Simulation summary

Calculations on Zr4CuSe4S4 (F-43m) with SevenNet-l3i5 (machine-learned potential) yield an enthalpy of formation of -1.31 eV per atom. With DFT-HSE06, we obtain for an indium atom occupying a silicon lattice site (InSi) in CaMoSiO5 (C2/c) (1 in 4) a calculated largest eigenvalue gap in the neighborhood of the Fermi level of 1.856 eV, a calculated electronic gap between occupied and empty levels of 0.924 eV, a net magnetic moment of the simulation cell (spin only) of 7 μ_B and a maximum site-projected spin moment of 1.188 μ_B.